Calculated properties

Task: estimate the DFT-PBEsol result for Mg2ZnSe2Te in I-4m2.
Answer: volume 27 Å3/atom

Task: estimate the DFT-r2SCAN result for Na2AgBiS4 in I-4.
Answer: volume 28 Å3/atom

Task: estimate the PET-OMat-S (machine-learned potential) result for HgSb2SeSCl2 in Cm (+2% biaxial strain in the (100) plane) (remark: doubtful: it relaxed to a cell whose proportions differ from the given one's by over 8%).
Answer: volume 32 Å3/atom

Task: estimate the rVV10 result for GaNF in C2/m (remark: doubtful).
Answer: volume 19 Å3/atom

Task: estimate the DFT-PBEsol result for Hf4CuAl in P4/mmm.
Answer: volume 19 Å3/atom

Q: What does DFT-r2SCAN give for Fe6Si3N2 in R-3m (at 6 GPa) (remark: doubtful)?
A: The volume is 12 Å3/atom.

Task: estimate the BEEF-vdW result for NS2 in Im-3.
Answer: volume 26 Å3/atom

Q: What does OFR2 give for ZrTiPt2Si2 in R3m?
A: The volume is 18 Å3/atom.